- MgLaAlO4 [I4mm]: DFT-PBE (remark: doubtful) hole mass (harmonic mean over directions) 1.892 m_e
- monoclinic BrGeI2Tl [Cm]: DFT-PBEsol hole mass (harmonic mean over directions) 0.222 m_e
- rock-salt CsCl [Fm-3m]: DFT-PBEsol (remark: doubtful) hole mass (harmonic mean over directions) 1.801 m_e
- monoclinic GeO8Si3 [C2], +3.38% shear strain between [010] and [001]: WC hole mass (harmonic mean over directions) 2.499 m_e